Simulation summary

CaB2S4 (space group I4/m) | PET-OMAD-S (machine-learned potential) | E_f -0.90 eV/atom